Crystal; Space group; System; Theory; Computed band gap Eg [eV]
Cu₂HgZrSe₂Te₂; Fmm2, #42; +1% (100) biaxial strain; DFT (LDA); 0.34
Mg₂Sc₆CO; Fm-3m, #225; -; AM05; 0.00
La₂Co₄Ge₃As; Amm2, #38; -; DFT-HSE06; 0.00
Cs₂ThCl₄IBr; Cm, #8; -; DD-r2SCANH; 6.84
V₂In₃; C2/m, #12; -; HSE12; 0.00
Si₃C; Imm2, #44; -4.5% (001) biaxial strain; DFT (LDA); 0.00
GaGe; Cmc2₁, #36; -; DFT-PBEsol; 0.00
NaAuF₂; P2₁/m, #11; -; DFT-HSE06; 0.00
Mo₃AlGa₂Sb₃; Fmm2, #42; -1.6% (100) biaxial strain; DFT-HSE06; 0.00
Ti₆Hf₂NbIn₃; Cmmm, #65; -; HISS; 0.00
Tl₂InH₃F₆; C2/m, #12; -; DFT-HSE06; 3.51
BaCa₃Te₄; Cmmm, #65; -; DFT-HSE06; 2.26